formula & system & functional & remark & log k (base 10, k in s⁻¹) for the surface reaction from the adsorbed state at 250 °C \\
\hline
a-Si3N4 with an areal density of 4.3 per nm² for NH2 and 4.3 per nm² for NH & reaction [C2H3O2]* + HfCpCl3 → Cl* + [C2H3O2]Hf(C5H5)Cl2 (HfCpCl3 = trichloro(cyclopentadienyl)hafnium) at a full inhibitor layer of acetic acid (bound by AcOH + NH2* → C2H3O2* + NH3; 4.3 per nm²), less one molecule per cell,, in-plane cell area 1.16 nm², pressure of the gas 10 Pa & transition-state theory on ωB97M-V//r²SCAN+rVV10 & not checked against measurements; its edge-sharing tetrahedra may be unusually reactive; one patch of a glass that a learned potential made; the slab has a lower form; with estimated vibrations & -7.1 \\
clean Ru(0001) surface & reaction HfCp(NMe2)3 → Hf(C5H5)(NMe2)2* + NMe2* (HfCp(NMe2)3 = (cyclopentadienyl)tris(dimethylamido)hafnium) at a full inhibitor layer of pivalic acid (bound by tBuCOOH → C5H9O2* + ½ H2; 3.8 per nm²), in-plane cell area 1.57 nm², pressure of the gas 10 Pa & transition-state theory on rev-vdW-DF2//r²SCAN+rVV10 & not checked against measurements; from a constrained structure, not a true saddle; the inhibitors move aside, over an unknown barrier; with estimated vibrations & -41.5 \\
amorphous HfO2 surface with an OH density of 6.7 nm⁻² & reaction PH3 → PH2* + H*, in-plane cell area 1.19 nm², pressure of the gas 10 Pa & transition-state theory on rev-vdW-DF2//r²SCAN+rVV10 & this method missed its lab check on sticking probabilities; a lower path may exist; one patch of a glass that a learned potential made; other bonds change too; with estimated vibrations & -6.3 \\
amorphous SiO2 surface with an OH density of 4.1 nm⁻² & reaction O-H* + RuO4 → O-RuO3(OH)* at a full inhibitor layer of HCOOH (bound by HCOOH + OH* → CHO2* + H2O; 4.1 per nm²), less one molecule per cell,, in-plane cell area 1.45 nm², pressure of the gas 10 Pa & transition-state theory on HSE06-D3(BJ)//r²SCAN+rVV10 & not checked against measurements; one patch of a glass that a learned potential made; the slab has a lower form; with estimated vibrations & -6.3 \\
amorphous Ta2O5 surface with an OH density of 4.7 nm⁻² & reaction BuPO3H2 → O2P(OH)Bu* + H* (by O-H scission; BuPO3H2 = butylphosphonic acid), in-plane cell area 1.27 nm², pressure of the gas 10 Pa & transition-state theory on optB88-vdW//r²SCAN+rVV10 & r2SCAN+rVV10 missed its lab check on sticking probabilities; one patch of a glass that a learned potential made; the slab has a lower form; with estimated vibrations & 11.0 \\
amorphous Al2O3 surface with an OH density of 7.2 nm⁻² & reaction O-[C3H9Si]* + Ru(EtCp)2 → O-Ru(EtCp)* + [C3H9Si]EtCp (Ru(EtCp)2 = bis(ethylcyclopentadienyl)ruthenium) at a full inhibitor layer of (dimethylamino)trimethylsilane (bound by SiMe3(NMe2) + H* → SiC3H9* + C2H7N; 2.7 per nm²), less one molecule per cell,, in-plane cell area 1.11 nm², pressure of the gas 10 Pa & transition-state theory on HSE06-D3(BJ)//r²SCAN+rVV10 & not checked against measurements; one patch of a glass that a learned potential made; the slab has a lower form; with estimated vibrations & -25.1 \\
(3 NH2 + 1 NH3) per 4 top Al atoms on AlN(0001) & reaction N-H* + Ru(PhEt)(Et-chd) → N-Ru(PhEt)(Et-chd·H)* (Ru(PhEt)(Et-chd) = (1-ethyl-1,4-cyclohexadiene)(ethylbenzene)ruthenium), in-plane cell area 1.00 nm², pressure of the gas 10 Pa & transition-state theory on rev-vdW-DF2//r²SCAN+rVV10 & this method missed its lab check on sticking probabilities; a lower path may exist; crowded by its periodic images; the polar slab has an unscreened field; with estimated vibrations & -15.9 \\
bare TiN(100) & reaction Ru(chd)(CO)3 → Ru(chd)(CO)2* + CO* (Ru(chd)(CO)3 = tricarbonyl(1,3-cyclohexadiene)ruthenium) at a full inhibitor layer of butylphosphonic acid (bound by BuPO3H2 → PC4H10O3* + ½ H2; 5.6 per nm²), less one molecule per cell,, 1.78 nm² cell, gas at 10 Pa & transition-state theory on rev-vdW-DF2//r²SCAN+rVV10 & not checked against measurements; from a constrained structure, not a true saddle; with estimated vibrations & -34.0 \\
bare W(110) & reaction [CHO2]* + HfCp(NMe2)3 → NMe2* + [CHO2]Hf(C5H5)(NMe2)2* (HfCp(NMe2)3 = (cyclopentadienyl)tris(dimethylamido)hafnium) at a full inhibitor layer of HCOOH (bound by HCOOH → CHO2* + ½ H2; 7.4 per nm²), less one molecule per cell,, 1.48 nm² cell, gas at 10 Pa & transition-state theory on optB88-vdW//r²SCAN+rVV10 & not checked against measurements; an unconfirmed saddle; with estimated vibrations & -17.6 \\